First-principles data

amorphous InGaZnO4 of low density (5.24 g/cm³), O atom (neighbours Ga at 1.82 Å (which has 4 O), Zn at 1.88 Å (4 O), In at 2.16 Å (5 O)), defect-free, quenched sample 7, 1 eV broadening, energy scale calibrated to ZnO's measured peak
functional: r2SCAN with a full core hole
remark: not checked against measurements; a learned potential made the glass
O K-edge σ_abs at peak 1 of 2: 1.29 Mb
σ_peak (O K-edge, 2nd of 2 peaks): 0.87 Mb